Within DFT (r2SCAN), Ca1 F3 Ni1 (Pm-3m) is found to have a net spin moment of 0.26 Bohr magnetons per atom.
Ag2 Cu1 Rh1 (P4/mmm) was studied in DFT (LDA), where its net spin moment equals 0.07 Bohr magnetons per atom.
Within DFT-PBEsol, F3 K1 V1 (Pm-3m) (lattice fixed to that of KMgF3) is found to have a net spin moment of 0.60 Bohr magnetons per atom.
TaWTi2 (F-43m) (on the lattice of TaWMo2) was studied in DFT-PBEsol (remark: doubtful), where its net spin moment equals 0.00 Bohr magnetons per atom.
Within DFT-PBE, Cu1 Mg1 O2 (P-4m2) (remark: doubtful: a missing or small moment may come from starting with too little spin, or none) is found to have a net spin moment of 0.00 Bohr magnetons per atom.
Within HSEsol, NiS (P63/mmc) (on the lattice of NiSe) is found to have a net spin moment of 1.00 Bohr magnetons per atom.
Ge1 Ir2 Si1 (Fm-3m) was studied in r²SCAN+D3(BJ) (remark: doubtful), where its net spin moment equals 0.30 Bohr magnetons per atom.
Within DFT (LDA), AgNi (P-3m1) (on the lattice of RuNi) (remark: doubtful) is found to have a net spin moment of 0.23 Bohr magnetons per atom.
Heusler LiNi2Sn (lattice fixed to that of MgNi2Sn) was studied in DFT (r2SCAN), where its net spin moment equals 0.09 Bohr magnetons per atom.
Within DFT (r2SCAN), Al1 Cu2 Mo1 (F-43m) is found to have a net spin moment of 0.49 Bohr magnetons per atom.
TiF2 (Fm-3m) was studied in PW91, where its net spin moment equals 0.67 Bohr magnetons per atom.
Mg1 Ti2 (P63/mmc) (lattice fixed to that of Ti2Ga) was studied in DFT (LDA) (remark: doubtful), where its net spin moment equals 0.00 Bohr magnetons per atom.
Within DFT (LDA), TaCo2Al (P4/mmm) (on the lattice of TaRu2Al) is found to have a net spin moment of 0.19 Bohr magnetons per atom. Measurements on unstrained TaCo2Al (L2_1, Fm-3m) find a saturation moment per atom of 0.375 μB.
Within MS2, Ge1 Ni1 Ti1 (F-43m) (lattice fixed to that of TiNiSb) is found to have a net spin moment of 0.00 Bohr magnetons per atom.
Within HSEsol, Hf1 N4 V2 Zr1 (P4/mmm) is found to have a net spin moment of 0.52 Bohr magnetons per atom.
Within DFT-PBEsol, Ge1 Hf1 Ni1 (F-43m) (lattice fixed to that of TiNiGe) is found to have a net spin moment of 0.00 Bohr magnetons per atom.